Computed values

formula & space group & theory & maximum atomic magnetic moment μ$_{max}$ [Bohr magnetons] & saturation magnetisation μ_0M_s [T] & energy of the lowest non-ferromagnetic order relative to the ferromagnetic state [meV per magnetic atom] \\
\hline
Li$_2$Ni$_5$MnO$_8$ & Immm & r2SCAN+U & 2.69 & 0.08 & -85 \\